[r2SCAN meta-GGA] BaPdSi [No. 198]: magnetic moment per atom = 0.00 μB/atom
[r2SCAN meta-GGA] LuPdPtSn [F-43m]: magnetic moment per atom = 0.00 μB/atom
[r2SCAN meta-GGA] C2Cs3Pd [No. 162]: magnetic moment per atom = 0.00 μB/atom
[DFT (PBE)] GaLiMg2 [No. 225]: magnetic moment per atom = 0.00 μB/atom